DD-r2SCAN gives a selenium substitutional on oxygen (Se_O) in baddeleyite-type hafnium(IV) oxide (O site in a shell of 4 Hf, mean radius 2.20 Å, charge states +6 and +5 with net moments of 0 μB and 1 μB respectively, the +6 state being metastable) (remark: it has rearranged away from the named sites; a lower electronic state was found; one charge is never the lowest (negative U); an unsure charge correction; the carrier changes its orbital on the way; one vibration describes it poorly; the host also self-traps holes; such barriers missed their lab check, and real ones can be far lower) a classical barrier for hole capture at charge state +5 (configuration-coordinate diagram) of 0.33 eV and an activation barrier for capture of a hole at charge +5, Marcus model of 0.27 eV.